First-principles data

LaAl3 (lanthanum trialuminide) (space group Pmmn) by PBEsol => electrical resistivity at 300 K 32.5 micro-ohm cm